Simulation summary

[PET-OMat-S (machine-learned potential)] CrCo2 (space group No. 8), at 4 GPa: volume = 10.6 Å³/atom